DFT results

gaseous BBr, name: boron monobromide / ωB97M-V//ωB97X-D3(BJ) / vertical ionization potential 9.93 eV / adiabatic IE 9.69 eV
low-density non-crystalline InGaZnO4 (mass density 5.53 g/cm³), O atom (bonded to 1 In, 1 Ga and 1 Zn; 3.26 Å from the defect) at interstitial H (charge -1; as a hydroxyl; nearest metals Zn at 2.6 Å, In at 2.8 Å, Ga at 2.9 Å, Ga at 2.9 Å and In at 3.1 Å) / DFT-r2SCAN (remark: not checked against measurements; a learned potential made the glass; it may ionize in a larger cell; metals trap two of the electrons, and in HSE06 such forms are almost never as stable as charge +1; without the cell's charged background, about 0.2 eV higher per unit of positive charge; with the core hole its sign may differ) / O 1s binding energy shift in the initial-state approximation, relative to the O mean in the pristine film 0.12 eV / initial-state ΔBE(O 1s) vs. the same atom without the defect 0.04 eV
breakup of free V(NH2)2⁺ into the NH2⁺ fragment ion and its neutral partner V(NH2) / ωB97M-V//ωB97X-D3(BJ) (remark: not checked against measurements) / energy change on dissociation at 0 K 7.87 eV
gaseous TiF4(AsH3), name: (arsine)tetrafluorotitanium / ωB97M-V without VV10//ωB97X-D3(BJ) / dipole moment μ 3.54 D
baddeleyite (zirconia), lanthanum-for-zirconium substitution, charge 0, spin 1/2, about C1 symmetry, nucleus: Zr with 7 O at 2.03 to 2.33 Å, 3.93 Å from the atom with the most spin / DD-PBE0 on HSE06 geometries (remark: a lower, rearranged state exists; the isotropic part lacks core polarization) / ⁹¹Zr anisotropic hyperfine coupling constant b (A∥ = a + 2b) -3.80 MHz
In-Ga-Zn oxide (amorphous, 4:2:3 metal atomic ratio), O atom (bonded to 1 Ga and 2 Zn; 3.83 Å from the defect) at interstitial H (charge +1; as a hydroxyl; nearest metals In at 2.6 Å, In at 2.7 Å, Zn at 2.9 Å, In at 3.2 Å and In at 3.3 Å) / HSE06 on r2SCAN geometries (remark: such values missed their lab check; a learned potential made the glass; the sign means little, as η is near 1) / electric quadrupole coupling constant C_Q of the O-17 nucleus 3.28 MHz
gaseous Te(SiH3)2, name: bis(silyl)tellurium / ωB97X-D3(BJ) / tellurium–silicon distance (centre to ligand) 2.465 angstrom / angle between two Te–Si bonds 89 degrees
NO(ads) → N(ads) + O(ads) on RuSi(110) (CsCl type, Ru/Si termination) / optB88-vdW//rev-vdW-DF2 (remark: not checked against measurements) / surface reaction energy ΔE, each adsorbate in its own cell -1.77 eV